First-principles data

r2SCAN-D4//ωB97X-D3(BJ) run on gas-phase dissociative ionization e⁻ + Sn(iPr)(NMe2) → Sn(iPr)⁺ + NMe2 + 2 e⁻ (remark: not checked against measurements) finished: E_th (thermochemical, 0 K) = 9.20 eV
transition-state theory on optB88-vdW//r2SCAN+rVV10 run on methyl-functionalized amorphous SiO₂ (model of SiOCH) with 2.8 Si-CH₃/nm² and 1.4 OH/nm², (benzene)(1,3-cyclohexadiene)ruthenium adsorbed, 1.45 nm² cell, gas at 10 Pa (remark: not checked against measurements; one patch of a glass that a learned potential made; the slab may have a lower form) finished: lg θ_eq for molecular adsorption at 250 °C, with no reactions considered = -5.8
HSE06 on r2SCAN geometries run on a-InGaO (In:Ga = 1:1), In atom (bonded to 6 O; 3.23 Å from the defect) at an O vacancy (charge 0; the missing O was bonded to 1 In and 2 Ga; nearest metals Ga at 1.6 Å, In at 1.6 Å, Ga at 2.7 Å, Ga at 3.0 Å and In at 3.2 Å) (remark: such values missed their lab check, which had only other elements; a learned potential made the glass; the sign means little, as η is near 1) finished: quadrupole coupling constant C_Q of ¹¹⁵In = 195 MHz
LAK + Landauer transport run on B-decorated (112̄4)[11̄00] symmetric tilt grain boundary in hcp Ru, interstitial, 3.1 solute atoms per nm² (remark: the same calculation in r2SCAN missed its lab check on pure metals' clean boundaries; may not be converged) finished: solute-induced increase in specific grain boundary resistance = -0.051 fΩ m², RA product = 0.698 fΩ m², average reflection probability R = 55.2 %, conductance per area from the Landauer formula = 0.7912 ×10¹⁵ S/m²
a mean-field microkinetic model on optB88-vdW//rev-vdW-DF2 (worse than guessing on published processes) run on thermal ALD of NbSi2 on Si-terminated NbSi2(10-12) from Nb(CH3)3Cl2, then SiH3N(CH3)2, doses: 10 Pa for 2 s then 100 Pa for 10 s, with 5 s purges (remark: this model missed its lab check; the model has no sink for the precursor's carbon, so any that stays limits growth; some by-products' volatility is assumed; saturation is unsure, as dense layers rebuild the surface; no growth of NbSi2, with solid C favoured; that may be false, as this functional puts deposition too far uphill) finished: net growth per cycle of niobium at a deposition temperature of 200 °C = 0.00 atoms/nm², net growth per cycle of silicon at a deposition temperature of 200 °C = 0.00 atoms/nm², net growth per cycle of niobium at a deposition temperature of 300 °C = 0.00 atoms/nm², net growth per cycle of silicon at a deposition temperature of 300 °C = 0.00 atoms/nm²
optB88-vdW//rev-vdW-DF2 run on Al(C₂H₅)₃ adsorbed on the Cl-precovered (6.4 nm⁻²), Al/Ni-terminated NiAl(110) surface, 0.94 nm² cell (remark: the same calculation in rev-vdW-DF2 missed its lab check on clean surfaces; the layer rearranges into a higher form than its reference, and a lower one may exist; it may split as it lands; the search may have missed a lower arrangement of the layer; it binds differently on the clean surface) finished: ΔE_ads relative to the clean surface (positive = weaker adsorption) = 0.29 eV
rev-vdW-DF2//r2SCAN+rVV10 run on Si(111) with one Br on each top Si atom, etch step (*Si)2SiBr2 → the surface without it + SiBr2(g) (SiBr2 leaving; once the site has reacted with 1 HBr), 1.15 nm² cell (remark: r2SCAN+rVV10 missed its lab check on barriers; includes the strain of a crowded layer; other bonds change too) finished: ΔE‡ = 0.62 eV, reverse barrier from the adsorbed products = 0.65 eV, overall activation barrier including product desorption (maximum energy increase from any state to a subsequent one) = 0.62 eV
r2SCAN+rVV10 run on a-HfO₂ with OH coverage of 6.7 nm⁻², C atom (bonded to 2 H, C and I) of intact adsorbed EtI, coverage 0.84 per nm² (remark: one small patch, and a learned potential made the glass) finished: bond distance R(C–H) = 1.09 Å, bonded C–C distance = 1.51 Å, bond distance R(C–I) = 2.18 Å, height h above the top non-H atom of the adsorbate-free slab = -0.3 Å
r2SCAN run on InGaZnO₄ in the amorphous state, 18 non-hydroxyl O atoms (those within 4 Å of the defect) at an O vacancy holding two H (charge +2; as one H on metal and a hydroxyl; the missing O was bonded to 2 Ga and 1 Zn; nearest metals Ga at 2.0 Å, Zn at 2.1 Å, Ga at 2.5 Å, Ga at 3.1 Å and In at 3.4 Å) (remark: not checked against measurements; a learned potential made the glass; without the cell's charged background, about 0.2 eV higher per unit of positive charge) finished: mean initial-state ΔE_B(O 1s) relative to the same atoms with no defect = 0.28 eV
a collision-limit estimate on CCSD(T)//PBE0-D3(BJ) run on gas-phase reaction AgCl(OH2) → AgCl + H2O (remark: not checked against measurements) finished: upper limit of log10 k∞ (k∞ in s⁻¹) at 200 °C = 8.0, upper limit of log10 k∞ (k∞ in s⁻¹) at 300 °C = 9.5, upper limit of log10 k∞ (k∞ in s⁻¹) at 400 °C = 10.5
HSE06-D3(BJ)//r2SCAN+rVV10 run on a-Si₃N₄ with 4.3 NH₂/nm² and 4.3 NH/nm², reaction N-H* + MoO2Cl2 → N-MoO2Cl* + HCl at a full inhibitor layer of CF3C2H4SH (bound by CF3C2H4SH + NH2* → C3H4SF3* + NH3; 3.4 per nm²), 1.16 nm² cell (remark: not checked against measurements; an unconfirmed saddle; its edge-sharing tetrahedra may be unusually reactive; one patch of a glass that a learned potential made; the slab has a lower form) finished: transition-state energy referenced to the reactants at infinite separation = 0.78 eV, transition-state energy relative to the adsorbed state = 1.30 eV
ωB97X-D3(BJ) run on gaseous ScCl2, name: scandium dichloride finished: harmonic normal-mode frequency no. 1 of 4 counted from the lowest = 41 cm-1, harmonic normal-mode frequency no. 2 of 4 counted from the lowest = 43 cm-1, harmonic normal-mode frequency no. 3 of 4 counted from the lowest = 314 cm-1, harmonic normal-mode frequency no. 4 of 4 counted from the lowest = 458 cm-1
r2SCAN run on zinc blende AlN with Er on 50% of the cation sites, stress-free, one quasi-random Al24Er24N48 cell (remark: the same calculation in HSE06 missed its lab check; 4f levels left out) finished: calculated energy gap (counting any defect levels) = 2.77 eV
r2SCAN+rVV10 run on Mg-Zr co-doped wurtzite AlN with 8.33% Mg and 8.33% Zr on the cation sites, (0001) film at +1% biaxial strain, one quasi-random Al40Mg4Zr4N48 cell (remark: this method missed its lab check) finished: basal-plane high-frequency permittivity ε_∞,11, 3 ∥ c = 4.59, extraordinary component of the high-frequency dielectric tensor, E ∥ c = 4.83
LAK on r2SCAN geometries run on amorphous 3:1:1 indium-gallium-zinc oxide, Zn atom (neighbours O at 1.90, 1.92, 2.07 and 2.11 Å; nearest metal In at 3.08 Å; 4.74 Å from the defect) at an O vacancy holding two H (charge +1; as two H on metals; the missing O was bonded to 1 In and 3 Zn; nearest metals Zn at 2.0 Å, Zn at 2.1 Å, In at 2.2 Å, Zn at 2.8 Å and Zn at 3.3 Å) (remark: a learned potential made the glass; the structure isn't a minimum in HSE06; the isotropic part lacks core polarization; this form is never the stable one in HSE06) finished: contact hyperfine coupling to the Zn-67 nucleus = -9.3 MHz, smallest-magnitude principal value of the ⁶⁷Zn hyperfine tensor = -6.8 MHz, principal value of A(⁶⁷Zn) with the second-largest magnitude = -8.9 MHz, zinc-67 principal hyperfine parameter A of largest magnitude = -12.2 MHz
rev-vdW-DF2 run on sublimation 1/2 Sn2(OiPr)2Cl2(s) → SnC3ClH7O(g), molecular crystal, space group P21/c, 2 formula units per primitive cell (remark: this method missed its lab check on differences between like compounds) finished: vibrational zero-point energy of the vapour relative to the solid = -3.4 kJ/mol
RPBE run on NiSi₂ (Fm3̄m), Pt_Ni (remark: not checked against measurements; the real crystal may never be dilute in its defects) finished: formation energy above that of the most favorable Pt site, at the Ni-rich extreme where the formation energy of a native defect falls to zero = 0.26 eV, formation energy above that of the most favorable Pt site, at the Si-rich extreme where the formation energy of a native defect falls to zero = 0.00 eV, E_f − E_f,min for Pt sites at mid-range chemical potentials = 0.00 eV
LDA run on V-substituted orthorhombic Pca2_1 HfO₂ (V on 12.5% of cation sites) compensated by vacancies on 3.12% of cation sites, stress-free, one quasi-random Hf27V4O64 cell (remark: not checked against measurements) finished: calculated energy gap (counting any defect levels) = 1.96 eV
r2SCAN + harmonic transition-state theory run on a Si dangling bond (backed by two Si and one O) near the interface of HfO2/SiO2 on Si(001), 0.5 Å into the Si from interface 4, the lower (001) face of Si against SiO2, total charge 0, reaction: Si-H + NH3 → Si-NH2 + H2 (remark: one path at one site in one model; only H's modes are counted; no tunnelling; not checked against measurements) finished: H/D KIE for the forward step at 125 °C = 5.4, H/D KIE for the forward step at 400 °C = 2.8
PBEsol run on C interstitial at the Σ3 (111)[11̄0] symmetric tilt grain boundary of CsCl-type RuAl, 1.62 solute atoms per nm² (remark: not checked against measurements; the solute's site lies off the boundary plane) finished: ΔE_seg, most stable site, referenced to the like site in bulk RuAl (negative for binding) = 0.28 eV
r2SCAN+rVV10 run on rutile TiO₂ with 2 Ti replaced by In and 2 by Ta in a supercell of 8 formula units, lowest arrangement found, stress-free, space group Ima2, the ideal rutile cell's axes a ≤ b (remark: not checked against measurements) finished: lattice parameter along the a axis = 4.703 Å, cell parameter along the b axis = 4.703 Å, c-axis lattice constant = 3.071 Å, V per formula unit = 33.95 Å³, maximum deviation of the cell angles from 90° = 1.5 degrees
rev-vdW-DF2 run on WF₆ on the clean Ti-terminated TiN(111) surface, coverage 1.08 per nm², reacted: split into WF4 (on Ti) and 2 × F (on Ti), 2 W-F bonds opened (remark: the same calculation in r2SCAN+rVV10 missed its lab check; other products may be lower) finished: ΔE_ads, reactive, from the gas phase (exothermic < 0) = -7.09 eV
RPBE ΔSCF on r2SCAN+rVV10 geometries run on gaseous ethylbenzene (PhEt), C atom (bonded to 3 C), isolated molecule finished: C 1s binding energy (referenced to the vacuum level, calibrated to one measured line) = 290.11 eV, XPS chemical shift of C 1s vs. C bonded to 4 H in CH₄(g) = -0.73 eV
DD-r2SCAN run on wurtzite GaN (P63mc), Tc on Ga's site, in its lowest form at each charge (remark: not checked against measurements) finished: lowest eigenvalue of the elastic dipole tensor in charge state +1, with the Fermi level at the VBM (positive for lattice expansion) = 0.6 eV, intermediate principal value of the elastic dipole tensor (positive = expansive) for charge state +1, Fermi level at the VBM = 5.9 eV, largest elastic dipole eigenvalue at charge +1, Fermi energy at the valence-band maximum (positive if the lattice expands) = 7.4 eV